rVV10 run on S7Sn4Te in P3m1, no. 156, +3% equibiaxial strain in (0001), other strain components zero finished: total energy per atom referenced to zero strain = 17.37 meV atom⁻¹, average in-plane normal stress (+ tensile, − compressive) = 3.463 GPa
PET-OMAD-S (machine-learned potential) run on La2OsRhSi4 in Amm2, +1% uniaxial strain along [100] finished: total energy per atom referenced to zero strain = 0.923 meV atom⁻¹, uniaxial normal stress (compression negative) = 1.570 GPa
PBEsol+D3(BJ) run on AgGaHg2Te4 in I-42m, no. 121, -0.75% equibiaxial strain in (001) finished: total energy per atom referenced to zero strain = 0.217 meV atom⁻¹, average in-plane normal stress (+ tensile, − compressive) = -0.381 GPa
PBEsol run on Ba2O9SrTi3 in Cm, no. 8, [001], [100] shear strain component = +3% finished: total energy per atom referenced to zero strain = 2.949 meV atom⁻¹, shear stress = 2.912 GPa
PET-MAD-S 1.6 (machine-learned potential) run on Ge3Nb5 in I4/mcm, no. 140, -0.5% equibiaxial strain in (100) finished: total energy per atom referenced to zero strain = 0.940 meV atom⁻¹, average in-plane normal stress (+ tensile, − compressive) = -1.775 GPa
SevenNet-0 (machine-learned potential) run on V2Au in C2/m, +0.5% biaxial strain in the (100) plane finished: total energy per atom referenced to zero strain = 0.322 meV atom⁻¹, average in-plane normal stress (+ tensile, − compressive) = 0.679 GPa
r2SCAN+rVV10 run on LaYScAlO6 in R3, -1.5% uniaxial strain along [11-20] finished: total energy per atom referenced to zero strain = 2.133 meV atom⁻¹, uniaxial normal stress (compression negative) = -3.505 GPa
r²SCAN run on Ti2Pt3Ni3 in Pmmm, -0.5% uniaxial strain along [010] finished: total energy per atom referenced to zero strain = 0.308 meV atom⁻¹, uniaxial normal stress (compression negative) = -1.212 GPa
rev-vdW-DF2 run on Hf2S2Se4W in P3m1, no. 156, +2.4% axial strain along [1-100] at fixed cross-section finished: total energy per atom referenced to zero strain = 5.337 meV atom⁻¹, uniaxial normal stress (compression negative) = 3.224 GPa
PET-OMat-S (machine-learned potential) run on BaCaPb4 in Pnma, no. 62, +4.5% equibiaxial strain in (010) finished: total energy per atom referenced to zero strain = 20.81 meV atom⁻¹, average in-plane normal stress (+ tensile, − compressive) = 1.932 GPa
MACE-MPA-0 (machine-learned potential) run on Bi2MgO6 in P4_2/mnm, no. 136, -1% equibiaxial strain in (001) finished: total energy per atom referenced to zero strain = 1.548 meV atom⁻¹, average in-plane normal stress (+ tensile, − compressive) = -1.875 GPa
SevenNet-l3i5 (machine-learned potential) run on GaP in R-3m, no. 166, [11-20], [1-100] shear strain component = +1.5% finished: total energy per atom referenced to zero strain = 0.432 meV atom⁻¹, shear stress = 0.440 GPa
LDA run on SSe3SnZr, sheet, +2% in-plane uniaxial strain perpendicular to the shortest lattice vector, other dimensions fixed finished: total energy per atom referenced to zero strain = 2.609 meV atom⁻¹, uniaxial stress as force per unit width (positive for tension) = 1.061 N/m
SevenNet-0 (machine-learned potential) run on MgNi9Y2 in R3m, no. 160, -0.75% equibiaxial strain in (10-10) finished: total energy per atom referenced to zero strain = 1.041 meV atom⁻¹, average in-plane normal stress (+ tensile, − compressive) = -1.615 GPa
N12 run on Cd2Hg2Se5Zn in I-4m2, no. 119, under uniaxial strain of +2% in the [001] direction finished: total energy per atom referenced to zero strain = 0.908 meV atom⁻¹, uniaxial normal stress (compression negative) = 0.608 GPa
EAM (force field) run on CoNi5 in P-62m, no. 189, +1% equibiaxial strain in (0001) finished: total energy per atom referenced to zero strain = 2.587 meV atom⁻¹, average in-plane normal stress (+ tensile, − compressive) = 3.610 GPa
MEAM (force field) run on L10 CoPt in P4/mmm, -2.25% biaxial strain in the (001) plane finished: total energy per atom referenced to zero strain = 14.36 meV atom⁻¹, average in-plane normal stress (+ tensile, − compressive) = -7.835 GPa
PET-OMAD-S (machine-learned potential) run on wurtzite-derived N3PZn2, -1% equibiaxial strain in (001) finished: total energy per atom referenced to zero strain = 2.527 meV atom⁻¹, average in-plane normal stress (+ tensile, − compressive) = -3.971 GPa
r²SCAN run on Ga4InP4Sb in Imm2, no. 44, -2% equibiaxial strain in (001) finished: total energy per atom referenced to zero strain = 7.341 meV atom⁻¹, average in-plane normal stress (+ tensile, − compressive) = -2.625 GPa
r²SCAN run on K4NbO12Ta3 in Im-3m, no. 229, +2% equibiaxial strain in (111), other strain components zero finished: total energy per atom referenced to zero strain = 13.96 meV atom⁻¹, average in-plane normal stress (+ tensile, − compressive) = 8.821 GPa
HSE12 run on Pb4S7Sn3 in Imm2, no. 44, under uniaxial strain of -3% in the [100] direction finished: total energy per atom referenced to zero strain = 7.839 meV atom⁻¹, uniaxial normal stress (compression negative) = -2.326 GPa
PBEsol run on HgPb4Te5 in I4/mmm, no. 139, +1% equibiaxial strain in (001) finished: total energy per atom referenced to zero strain = 2.063 meV atom⁻¹, average in-plane normal stress (+ tensile, − compressive) = 1.077 GPa
PET-OMat-S (machine-learned potential) run on Mg2Mo4NiRh5 in I4/mmm, -2% biaxial strain in the (001) plane finished: total energy per atom referenced to zero strain = 10.86 meV atom⁻¹, average in-plane normal stress (+ tensile, − compressive) = -6.028 GPa
PET-MAD-S 1.6 (machine-learned potential) run on Ge4NbTi2Zr3 in Amm2, no. 38, +0.8% equibiaxial strain in (100) finished: total energy per atom referenced to zero strain = 1.707 meV atom⁻¹, average in-plane normal stress (+ tensile, − compressive) = 1.878 GPa
PBEsol run on RhSn2 in Cmce, +2% uniaxial strain along [100], other dimensions held finished: total energy per atom referenced to zero strain = 4.530 meV atom⁻¹, uniaxial normal stress (compression negative) = 3.558 GPa
CHGNet 0.3.0 (machine-learned potential) run on HfIr2Sc in P4_2/mmc, no. 131, under uniaxial strain of +1.2% in the [100] direction finished: total energy per atom referenced to zero strain = 0.072 meV atom⁻¹, uniaxial normal stress (compression negative) = 0.130 GPa
MACE-MPA-0 (machine-learned potential) run on MoPd8 in I4/mmm, -1.5% biaxial strain in the (001) plane finished: total energy per atom referenced to zero strain = 4.161 meV atom⁻¹, average in-plane normal stress (+ tensile, − compressive) = -3.006 GPa
SevenNet-l3i5 (machine-learned potential) run on Ta3Cr2Mo4 in P-3m1, +2.25% uniaxial strain along [1-100], other dimensions held finished: total energy per atom referenced to zero strain = 6.289 meV atom⁻¹, uniaxial normal stress (compression negative) = 5.558 GPa
r²SCAN run on In3Ga4P3Sb4 in R3m, +2.25% uniaxial strain along [0001] finished: total energy per atom referenced to zero strain = 4.698 meV atom⁻¹, uniaxial normal stress (compression negative) = 2.443 GPa
SevenNet-l3i5 (machine-learned potential) run on SrBiFeNbO6 in R3, -2.25% biaxial strain in the (0001) plane, other dimensions held finished: total energy per atom referenced to zero strain = 11.49 meV atom⁻¹, average in-plane normal stress (+ tensile, − compressive) = -6.210 GPa
MEAM (force field) run on FeMn3Ni3 in R3m, no. 160, under uniaxial strain of -0.8% in the [0001] direction finished: total energy per atom referenced to zero strain = 0.483 meV atom⁻¹, uniaxial normal stress (compression negative) = -1.643 GPa
PBEsol run on Al2MoRh3 in P4/mmm, no. 123, +1.5% axial strain along [001] at fixed cross-section finished: total energy per atom referenced to zero strain = 3.392 meV atom⁻¹, uniaxial normal stress (compression negative) = 4.907 GPa